DFT results

According to HSE, a Cd–Sn defect pair (Cd_Ga–Sn_Ga) in wurtzite GaN (P63mc) (charge +1, spin 1/2, about Cs symmetry, nucleus: Ga with 4 N at 1.93 to 1.95 Å, 1.95 Å from the atom with the most spin) (remark: the isotropic part lacks core polarization) has an isotropic ⁶⁹Ga hyperfine coupling a of -90.8 MHz and an axial ⁶⁹Ga hyperfine coupling b (A∥ = a + 2b) of 1.41 MHz.